* K2O (space group Pnma): r2SCAN meta-GGA net magnetic moment 0.00 μB/atom